gas-phase negative ion formation via e⁻ + W(O)H2 → W(O)H⁻ + H was studied in B2GP-PLYP-D3(BJ)//ωB97X-D3(BJ) (remark: not checked against measurements; spin-contaminated), where its 0 K thermochemical threshold energy equals 1.91 eV. the gas-phase dissociative ionization e⁻ + AlMe2I → AlMe2⁺ + I + 2 e⁻ was studied in B2GP-PLYP-D3(BJ)//ωB97X-D3(BJ) (remark: not checked against measurements), where its 0 K thermochemical threshold energy equals 9.87 eV. Within ωB97M-V//ωB97X-D3(BJ), the gas-phase dissociative ionization e⁻ + AlBr3(PMe3) → AlBr2(PMe3) + Br⁺ + 2 e⁻ (remark: not checked against measurements) is found to have a 0 K thermochemical threshold energy of 16.26 eV. Within r²SCAN-D4//ωB97X-D3(BJ), the gas-phase dissociative ionization e⁻ + NEt3 → CH3CH2N(CH2CH2)CH2CH3 + H⁺ + 2 e⁻ (parent molecule: triethylamine) is found to have a 0 K thermochemical threshold energy of 17.65 eV. Within PBE0-D3(BJ)//ωB97X-D3(BJ), the gas-phase dissociative ionization e⁻ + AlH(SMe) → AlH⁺ + SMe + 2 e⁻ (remark: not checked against measurements) is found to have a 0 K thermochemical threshold energy of 10.64 eV. Within PBE0-D3(BJ)//ωB97X-D3(BJ), the gas-phase ion-pair formation e⁻ + Mo(NtBu)2(NH2)2 → Mo(NtBu)2(NH2)⁺ + NH2⁻ + e⁻ (remark: not checked against measurements) is found to have a 0 K thermochemical threshold energy of 9.56 eV. the gas-phase dissociative electron attachment e⁻ + AlH(OSiMe3) → AlH + OSiMe3⁻ was studied in r²SCAN-D4//ωB97X-D3(BJ) (remark: not checked against measurements), where its 0 K thermochemical threshold energy equals 1.66 eV. the gas-phase dissociative electron attachment e⁻ + Hf(NMe2)(OH)3 → Hf(NMe2)(OH)2 + OH⁻ was studied in r²SCAN-D4//ωB97X-D3(BJ) (remark: not checked against measurements), where its 0 K thermochemical threshold energy equals 3.85 eV.